Computed values

Crystal & Symmetry & Functional & E_form [eV/atom] \\
\hline
MgScTa & I4mm & MS0 & 0.15 \\